We ran PET-OMat-S (machine-learned potential) on Be3CoO4 [I-42m, no. 121] and found that its lowest optical phonon at the zone centre (negative if imaginary) is 250.8 cm⁻¹.
We ran PET-OMat-S (machine-learned potential) on Hf3Ti3N4 [R32] and found that its lowest optical phonon at the zone centre (negative if imaginary) is 116.4 cm⁻¹.
We ran GGA-PBE on ordered Mg0.5Cd0.5Te [P3m1, no. 156] and found that its lowest optical phonon at the zone centre (negative if imaginary) is 33.80 cm⁻¹.
We ran GGA-PBEsol on CaMgFeH6 [F-43m] (-0.75% biaxial strain in the (110) plane) and found that its lowest optical phonon at the zone centre (negative if imaginary) is 180.4 cm⁻¹.
We ran vdW-DF on wurtzite cuprous hydride and found that its lowest optical phonon at the zone centre (negative if imaginary) is 98.36 cm⁻¹.
We ran PET-OMat-S (machine-learned potential) on BAlAsBi [P3m1, no. 156] and found that its lowest optical phonon at the zone centre (negative if imaginary) is 42.39 cm⁻¹.
When TiGe2O6 [C2, no. 5] is calculated with MACE-MPA-0 (machine-learned potential), the lowest optical phonon at the zone centre (negative if imaginary) is 72.32 cm⁻¹.
When CsCl-type ruthenium monoaluminide (-1.2% biaxial strain in the (001) plane) is calculated with revTPSS, the lowest optical phonon at the zone centre (negative if imaginary) is 333.4 cm⁻¹.
In experiments on AlN (P63mc), the electronic permittivity is 4.6. When wurtzite aluminium nitride is calculated with GGA-PBE, the lowest optical phonon at the zone centre (negative if imaginary) is 236.5 cm⁻¹ and the mean electronic relative permittivity is 4.550.
When hexagonal-diamond germanium (at 1.5 GPa) is calculated with PET-MAD-S 1.6 (machine-learned potential), the lowest optical phonon at the zone centre (negative if imaginary) is 59.73 cm⁻¹.
When ordered CuBr0.5I0.5 [R3m, no. 160] is calculated with GFN1-xTB (tight binding), the lowest optical phonon at the zone centre (negative if imaginary) is 44.01 cm⁻¹.
We ran PET-MAD-S 1.6 (machine-learned potential) on hcp Fe [P63/mmc] (+1.5% biaxial strain in the (0001) plane, other dimensions held) and found that its lowest optical phonon at the zone centre (negative if imaginary) is 240.8 cm⁻¹.